Computed values

| Compound | Space group | Method | Formation enthalpy [eV atom⁻¹] |
|---|---|---|---|
| FeRu2Ir6 | C2/m | r²SCAN | -0.03 |
| Sc6C2NSe3 | C2/m | r²SCAN | -1.58 |
| Li3 O8 Ti3 V1 | C2/m, no. 12 | r2SCAN+U | -2.83 |
| Ba2Sm2Fe4O11 | Cmmm | r2SCAN+U | -2.61 |